## BiSb3Te6 (No. 166)
r2SCAN+D4 results
magnetization M: 0.0 μ_B/atom

## Ba2La2O5 (Cmce)
hybrid DFT (HSE06) results
magnetization M: 0.0 μ_B/atom

## Y16Bi15CoO48 (No. 1)
DFT (r2SCAN) results
remark: the magnetic order is undecided
magnetization M: 0.1 μ_B/atom

## Mg2Be17 (No. 166)
r2SCAN+rVV10 results
magnetization M: 0.0 μ_B/atom

## clinopyroxene CaCoSi2O6
r2SCAN+U results
magnetization M: 0.0 μ_B/atom

## La3Co2Al3 (No. 12)
DFT (r2SCAN) results
magnetization M: 0.0 μ_B/atom

## Cu2GeTeS2 (No. 44)
hybrid DFT (HSE06) results
magnetization M: 0.0 μ_B/atom

## MgCdTi2O6 (R3)
hybrid DFT (HSE06) results
magnetization M: 0.0 μ_B/atom

## CrNi27Si26 (No. 221)
DFT-PBEsol results
remark: the magnetic order is undecided
magnetization M: 0.0 μ_B/atom

## HeBa3In2O6 (No. 139)
r2SCAN+rVV10 results
magnetization M: 0.0 μ_B/atom

## Ta2CoB2 (No. 71)
DFT (r2SCAN) results
magnetization M: 0.0 μ_B/atom

## Li2BaSnTe4 (No. 121)
HSE06+D3 results
magnetization M: 0.0 μ_B/atom

## Ba2Ca(BO3)2 (No. 12)
hybrid DFT (HSE06) results
magnetization M: 0.0 μ_B/atom

## Li3Ni2SbO6 (No. 12)
r2SCAN+U results
magnetization M: 0.0 μ_B/atom

## HgS2O7 (No. 2)
DFT (r2SCAN) results
magnetization M: 0.0 μ_B/atom

## CuIn3P2Te2 (P-4m2)
hybrid DFT (HSE06) results
magnetization M: 0.0 μ_B/atom

## Ag2CuPTe4 (I-4)
HSEsol results
magnetization M: 0.0 μ_B/atom

## WC-type ZrTe
r2SCAN+rVV10 results
magnetization M: 0.0 μ_B/atom

## Ge(SeO3)2 (No. 14)
hybrid DFT (HSE06) results
magnetization M: 0.0 μ_B/atom

## Fe4Ni3 (No. 139)
DFT (r2SCAN) results
magnetization M: 1.9 μ_B/atom

## La2SbO (No. 129)
DFT (r2SCAN) results
magnetization M: 0.0 μ_B/atom

## TaVN (No. 129)
DFT (r2SCAN) results
magnetization M: 0.0 μ_B/atom

## PrAg8Al4 (I4/mmm)
DFT (r2SCAN) results
remark: 4f moments left out
magnetization M: 0.0 μ_B/atom

## Mg2Te3O8 (No. 15)
HSE06+D3 results
magnetization M: 0.0 μ_B/atom

## MnGe2Se4 (No. 62)
DFT (r2SCAN) results
magnetization M: 0.0 μ_B/atom

## LaPd3Si2 (No. 12)
DFT (r2SCAN) results
magnetization M: 0.0 μ_B/atom

## PrNi2Ga3 (No. 63)
DFT (r2SCAN) results
remark: 4f moments left out
magnetization M: 0.0 μ_B/atom

## BaZnP2O7 (No. 2)
r2SCAN+rVV10 results
magnetization M: 0.0 μ_B/atom

## Pt2CuB (Cmcm)
DFT (r2SCAN) results
magnetization M: 0.0 μ_B/atom

## LaMg12 (No. 139)
DFT (r2SCAN) results
magnetization M: 0.0 μ_B/atom

## Y6RuO12 (No. 148)
DFT (r2SCAN) results
remark: the magnetic order is undecided
magnetization M: 0.1 μ_B/atom

## Zr7GeMo4O16(PO4)8 (No. 1)
hybrid DFT (HSE06) results
magnetization M: 0.0 μ_B/atom